First-principles data

compound	space group	system	theory	remark	work function [eV]
(001) Ni8ZnSi2 surface	Immm	slab thickness = 15.8 Å	DFT (PBEsol)	-	5.1
(101) Ba2La4As3N2 surface	I4/mmm	slab thickness = 4.8 Å	DFT (PBEsol)	-	2.1
(10-10) Pd2Bi surface	P-62m	slab thickness = 6.7 Å	r2SCAN+SOC	doubtful: the k-mesh, or the interpolation on it, may be too coarse	4.4
(10-10) NiCuAl4 surface	P-3m1	slab thickness = 9.8 Å	rev-vdW-DF2	-	4.3
(110) MoP surface	I41md	slab thickness = 7.9 Å	DFT-LDA	-	4.7
(001) B31 RhGe surface	-	slab thickness = 6.5 Å	DFT (PBEsol)	-	4.7
B2 VRu	Pm-3m	(110) surface, 12.6 Å film	HSE06 hybrid DFT	-	4.6
(110) Zn3In surface	Cmcm	slab thickness = 9.7 Å	v2-sregTM	-	4.0
Ni2InSn2	-	slab model of the (100) surface, ~9 Å thick ({100} of the parent tetragonal lattice), outermost Sn replaced by Bi	HSE06 hybrid DFT	-	4.1
(11-20) YScSe2 surface	R3m	slab thickness = 9.6 Å	r2SCAN meta-GGA	-	3.1
IrRhZn4Si2	-	slab model of the (11-20) surface, ~8 Å thick, outermost Ir replaced by Ru	HISS	-	4.9
(100) Pd3Sn surface	I4/mmm	slab thickness = 8.1 Å	r2SCAN+SOC	-	4.6
(110) AuCu2Zn surface	Pmmm	slab thickness = 8.7 Å	HSE06 hybrid DFT	-	4.8
MoIr	-	(110) film, about 10 Å thick ({100} on the underlying cubic axes), with Co for the outermost Ir	vdW-DF-cx	-	4.4
Ca4LaSe5	-	slab model of the (001) surface, approx. thickness: 15 Å, orientation: {100} (parent cubic basis), substitution: Sr for outermost Ca	HSE06 hybrid DFT	-	2.0
(110) Ru2RhNi2Al5 surface	P4mm	slab thickness = 4.2 Å	DFT (PBEsol)	-	4.8